First-principles data

* the gas-phase ion-pair formation e⁻ + SnMe3(OPh) → SnMe3⁺ + OPh⁻ + e⁻: B2GP-PLYP-D3(BJ)//ωB97X-D3(BJ) (remark: not checked against measurements) thermodynamic energy threshold E_thr at 0 K 7.06 eV
* Pmn21-HfO2 (polar orthorhombic) as a freestanding (101) slab 5 cation layers thick, indices referred to a 3.4 × 5.1 × 3.8 Å cell, clean surfaces, faces labeled by the as-cut polarization: r2SCAN+rVV10 (remark: not checked against measurements; the film left that phase as it relaxed, and what it became depends on the search; the k-mesh can miss a band edge) ionisation energy EI on the P+ side 7.47 eV, ionisation energy I of the surface with negative bound charge 7.51 eV, electron affinity E_vac − EC on the side with positive bound polarization charge 3.26 eV, electron affinity E_vac − EC on the side with negative bound polarization charge 3.30 eV, theoretical band-gap energy (counting any surface states) 4.21 eV
* gaseous InCl(OH), name: chloro(hydroxo)indium: binary-encounter-Bethe (BEB) theory on Hartree-Fock orbitals with an ωB97M-V threshold (remark: not checked against measurements) total electron impact ionisation cross-section at 10 eV 0.110 Å², total electron impact ionisation cross-section at 12 eV 0.311 Å², total electron impact ionisation cross-section at 15 eV 1.36 Å², total electron impact ionisation cross-section at 20 eV 3.31 Å², total electron impact ionisation cross-section at 30 eV 5.79 Å², total electron impact ionisation cross-section at 50 eV 8.09 Å²
* Ti (P63/mmc, #194), slip by 1/3[-12-10] on the (10-10) plane, εzz = −3% (z ∥ plane normal), enthalpy at the corresponding fixed σzz: LDA on r2SCAN geometries (remark: not checked against measurements) unstable stacking fault energy γ_usf with in-plane relaxation also allowed 319 mJ/m²
* AlH3Br adsorbed on Al-terminated Al3Ta(110): optB88-vdW//rev-vdW-DF2 (remark: the same calculation in rev-vdW-DF2 missed its lab check) formation energy (reference species: Al(s), HBr(g), H2(g)) -2.57 eV
* 4H-SiC (P63mc, #186), tantalum at an interstitial site, net magnetization 0 μB (q = +3), 1 μB (q = +2): HISS + one-dimensional multiphonon theory with HSE06 coupling (remark: from an extrapolated curve; other routes probably dominate; such values missed their lab check badly, and real capture can be far faster) direct multiphonon-emission cross section for conduction-band electron capture at 300 K, q = +3 3.5e-24 cm²
* the reactant complex of the gas-phase reaction Hf(CH3O)3Cp + Si(NH2)4 → Hf(NHSi(NH2)3)(CH3O)3 + CpH, singlet; second reactant: a molecular model of an amino group; surface modeled: silicon nitride: ωB97M-V//ωB97X-D3(BJ) (remark: not checked against measurements) ΔH(298 K) relative to separated reactants -51.3 kJ/mol
* gas-phase dissociation BH(OMe)⁻ → BH⁻ + OCH3: ωB97M-V//ωB97X-D3(BJ) (remark: not checked against measurements) E_diss at 0 K 5.02 eV